Calculated properties

Formula & Case & Functional & Mean Cl–Si distance (defect Cl to 3 Si neighbours) [Å] & net spin magnetic moment [μ_B] \\
\hline
4H-SiC & (As(Si) + Cl(C)) complex, 4H, q = +2, Cs symmetry & r2SCAN & 2.241 & 0 \\